Computed values

We ran r2SCAN on Y3Sc4Pd4 (space group Immm, no. 71) and found that its ΔEf is -0.6 eV per atom.

We ran r2SCAN on Co2Te5 (space group C2/c, no. 15) and found that its cobalt 3d occupation number per atom is 8.0, its band center ε_3d − EF of occupied Co states is -2.05 eV, its tellurium 5s occupation number per atom is 1.9, its band center ε_5s − EF of occupied Te states is -11.87 eV, its tellurium 5p occupation number per atom is 4.1 and its band center ε_5p − EF of occupied Te states is -3.71 eV.

When Li3Mg13 (space group Amm2, no. 38) is calculated with r2SCAN, the closest Li–Mg contact distance is 3.09 angstrom and the shortest Mg–Mg distance is 3.09 angstrom.

We ran r²SCAN+rVV10 on Ag3NbTe2S2 (space group Cmm2, no. 35) and found that its closest Nb–S contact distance is 2.32 angstrom, its closest Ag–S contact distance is 2.51 angstrom and its closest Ag–Te contact distance is 2.71 angstrom.